1. BiSb$_{5}$Se$_{9}$, two-dimensional structure, +1.6% in-plane uniaxial strain perpendicular to the shortest lattice vector: PBEsol strain energy E$_{s}$ 1.399 meV atom⁻¹, uniaxial membrane stress (negative in compression) 1.020 N/m, harmonic mean of the directional hole effective masses 0.720 m_0
2. AsIn$_{7}$P$_{6}$ (#44), -1% [001] uniaxial strain: PET-OMat-S (machine-learned potential) strain energy E$_{s}$ 0.426 meV atom⁻¹, uniaxial stress (tension positive) -0.509 GPa
3. B$_{4}$Fe$_{3}$Ni (#44), (010) plane strained biaxially by +2.4%: SevenNet-l3i5 (machine-learned potential) strain energy E$_{s}$ 6.432 meV atom⁻¹, average in-plane stress (tensile positive) 5.001 GPa
4. Co$_{3}$RuSi$_{4}$ (#146), -4.5% axial strain along [1$\bar{1}$00] at fixed cross-section: PBEsol (remark: doubtful) strain energy E$_{s}$ 30.85 meV atom⁻¹
5. PdNi (R-3m), +0.75% biaxial strain in the (0001) plane: MEAM (force field) strain energy E$_{s}$ 1.484 meV atom⁻¹, average in-plane stress (tensile positive) 2.360 GPa
6. Ge$_{5}$Si$_{7}$ (#156), (10$\bar{1}$0) plane strained biaxially by -1.5%: PBE strain energy E$_{s}$ 5.755 meV atom⁻¹, average in-plane stress (tensile positive) -2.830 GPa
7. ordered In$_{0.5}$Al$_{1.5}$O$_{3}$ (#8), (010) plane strained biaxially by +1.6%: PBEsol strain energy E$_{s}$ 5.575 meV atom⁻¹, average in-plane stress (tensile positive) 5.395 GPa
8. marcasite-type RuAs2 (Pnnm), +0.5% uniaxial strain along [010]: WC strain energy E$_{s}$ 0.459 meV atom⁻¹, uniaxial stress (tension positive) 1.739 GPa
9. ordered Ge$_{0.75}$Si$_{0.25}$O$_{2}$ (#148), (10$\bar{1}$0) plane strained biaxially by -3%: PET-MAD-S 1.6 (machine-learned potential) strain energy E$_{s}$ 30.63 meV atom⁻¹, average in-plane stress (tensile positive) -20.90 GPa
10. Sn2Ge3Si3 (Cm), -2.4% uniaxial strain along [100]: PET-MAD-S 1.6 (machine-learned potential) strain energy E$_{s}$ 4.975 meV atom⁻¹, uniaxial stress (tension positive) -2.724 GPa
11. CdZnSSe (P3m1), -2.25% biaxial strain in the (0001) plane: LDA strain energy E$_{s}$ 8.551 meV atom⁻¹, average in-plane stress (tensile positive) -2.649 GPa
12. AsGa$_{6}$N$_{5}$ (#157), (0001) plane strained biaxially by -1.2%: PBEsol strain energy E$_{s}$ 4.178 meV atom⁻¹, average in-plane stress (tensile positive) -4.302 GPa